First-principles data

## zinc monoxide, sodium incorporated on the zinc sublattice (Na(Zn)), 1-in-18 replacement
GGA-PBEsol results
substitutional energy: 1.4 eV

## B13C2 (R-3m), oxygen incorporated on the boron sublattice (O(B)) (next to 5 B and 1 C), 1-in-52 replacement
r²SCAN results
substitutional energy: 0.0 eV

## TiSi2-type Al2Ru, tellurium incorporated on the ruthenium sublattice (Te(Ru)), 1-in-8 replacement
GGA-PBEsol results
substitutional energy: 5.9 eV

## TaWV2S8 (P-6m2), N substituting for S (site 4 of 4), 1 in 24
r2SCAN+D3(BJ) results
remark: doubtful: it includes the strain energy of another functional's geometry
substitutional energy: 1.8 eV

## Rh6HfSi4 (P-6m2), ruthenium incorporated on the rhodium sublattice (Ru(Rh)) (5-fold site), 1-in-18 replacement
r2SCAN+rVV10 results
substitutional energy: 0.6 eV

## Ba2BiNbO6 (I4/m), Ti substituting for Nb, 1 in 4
GGA-PBEsol results
substitutional energy: 0.7 eV

## BiZnPd6 (P4/mmm), lead incorporated on the bismuth sublattice (Pb(Bi)), 1-in-4 replacement
r2SCAN+SOC results
remark: doubtful: it includes the strain energy of another functional's geometry
substitutional energy: -0.1 eV

## Al6CoSi2 (P31m), germanium incorporated on the silicon sublattice (Ge(Si)), 1-in-12 replacement
HSE results
substitutional energy: 0.0 eV